Task: estimate the HSE (33% exact exchange) with charged-cell correction result for sodium-doped ZnO with a dopant concentration of 10^16.5 cm⁻³, annealed at 900 °C after growth at 1100 °C, an anion share of 1 and a hydrogen partial pressure of 10^0 bar (remark: hydrogen from H2 or its compound with the anion, whichever gives it the lower chemical potential).
Answer: acceptor transition level relative to the VBM 0.508 eV

Q: What does r2SCAN meta-GGA give for Pr2ThCo4I in No. 187 (remark: 4f moments left out)?
A: The magnetization M is 0.00 μ_B/atom.

Q: What does r2SCAN meta-GGA give for the (001) face of BaPd2Ge2 in No. 139?
A: The E_surf is 0.76 J/m².

Task: estimate the r²SCAN+rVV10 result for AcPtSn in No. 194.
Answer: magnetization M 0.11 μ_B/atom

Q: What does r2SCAN meta-GGA give for YTi6Rh3 in No. 51?
A: The volume is 17.1 Å³/atom.

Task: estimate the r²SCAN+rVV10 result for the (11-21) face of LaAuSi in No. 187.
Answer: E_surf 1.42 J/m²

Q: What does optB86b-vdW give for Td-tantalum iridium telluride?
A: The computed band gap is 0.00 eV.

Task: estimate the r²SCAN+rVV10 result for PIBr4 in R-3m.
Answer: theoretical density 3.41 g cm⁻³, ΔE vs. competing phases 58 meV atom⁻¹ and atomization energy per atom 2.07 eV/atom